Within Tersoff (force field), ordered Si0.125Ge0.875 (Amm2) is found to have a mean atomic volume of 23.8 A^3/atom.